Calculated properties

HSE06 run on Cu₂ZnIn₂S₅ (Cm), Zn_Cu, Wyckoff position 2a (0, 0, 0) finished: charge-state transition level (+/0) referenced to the VBM = 1.14 eV, charge-state transition level (+/0) under the CBM = 0.02 eV
r²SCAN run on BaGe₂P₂ (P4₂mc), (101)-oriented surface, Ba₂Ge termination above BaP₄, from the bulk band edges finished: EA = 2.68 eV
r²SCAN run on hexagonal BN, magnesium interstitial migration, q = +2 (remark: this method missed its lab check) finished: migration barrier in the (0 0 1) plane = 0.84 eV
r²SCAN run on rutile SnO₂ (P4₂/mnm), nickel interstitial migration, q = +2, unpaired electrons: 2 (remark: By the program's test, r2SCAN's top is a crossing of two electronic states, and not a smooth saddle) finished: migration barrier height along [0 0 1] = 0.88 eV, upper-bound migration barrier for 3D percolation = 2.26 eV
r2SCAN+rVV10 run on SrIn2Se4 (Fddd), (001) surface, ending in half a plane of Se over 2 Sr, 2 Se, In, In, 4 Se, In, In, 2 Se, 2 Sr, 2 Se and In and, on the other side, ending in half a plane of Se over In, In, 4 Se, In, In, 2 Se, 2 Sr, 2 Se, In, In, 4 Se, In, In, 2 Se and 2 Sr finished: mean E_surf = 0.61 J/m², position of filled surface states above the valence band edge = 0.52 eV, directionally averaged mean tensile surface stress f = 0.2 N/m
r2SCAN with HSE06 band edges run on KZr(HPO₄)(PO₄) (P2/c), Va_K, Wyck. 2e, frac. coords [0, 0.02, 0.25] (remark: further charges may be stable) finished: ZPL energy for electron capture by the 0 charge state = 4.43 eV, Franck–Condon shift for electron capture at charge 0 = 1.67 eV, average vibrational quantum for electron capture by a centre of charge 0 = 116 meV, classical energy barrier to non-radiative electron capture by the defect in charge state 0 = 1.14 eV, luminescence peak if a centre of charge 0 captures an electron radiatively = 2.76 eV, full width at half maximum of the emission band at 300 K for electron capture at charge 0 = 1.05 eV
r2SCAN+rVV10 with HSE06 band edges run on Zn₂SnSe₄ (I-4), Sm_Zn, Wyckoff position 2a (0, 0, 0) (remark: 4f levels left out) finished: charge-state transition level (+/0) referenced to the VBM = 1.63 eV, charge-state transition level (+/0) under the CBM = 0.14 eV, charge-state transition level (0/-) referenced to the VBM = 1.76 eV, charge-state transition level (0/-) under the CBM = 0.01 eV
r²SCAN run on bcc Mo (Im-3m), migration of the Ge_Mo–Va_Mo pair finished: 3D migration barrier = 1.61 eV, maximum saddle-point energy of jumps in which the solute moves = 0.40 eV, diffusional activation energy = 4.25 eV, vacancy formation energy = 3.07 eV, vacancy–solute binding energy (positive values indicate attraction) = 0.44 eV